Computed values

1. RbNaLiSb in No. 160: r2SCAN+rVV10 shifted to the HSE06 gap computed onset–gap separation (E_onset − E_gap) 0.09 eV, direct optical absorption onset E_onset at 10 μm⁻¹ 2.19 eV, direct optical absorption coefficient α at λ = 589 nm 8.9 per μm, ideal solar cell efficiency η (thickness L = 0.5 μm, direct absorption) 19.9 %
2. W4Al11 in P-1: r2SCAN (remark: metallic, and in good metals electrons carry most of the heat) Pugh's ductility index (B/G) 1.73, longitudinal sound velocity 5.87 km/s, sound velocity vT (shear mode) 3.35 km/s, Debye sound velocity vD 3.73 km/s, TD 443 K, minimum lattice thermal conductivity κ_min 1.1 W/(m K)